* zircon (ZrSiO4), Al atom occupying a Si lattice site neighboring an Y atom occupying a Zr lattice site, charge -1, spin 1/2, about Cs symmetry, nucleus: Al with 4 O at 1.70 to 1.80 Å, part of the defect, 1.8 Å from the atom with the most spin: r²SCAN on HSE06 geometries (remark: the isotropic part lacks core polarization) a_iso(²⁷Al) -24.4 MHz, ²⁷Al dipolar hyperfine coupling b (A∥ = a_iso + 2b) 1.21 MHz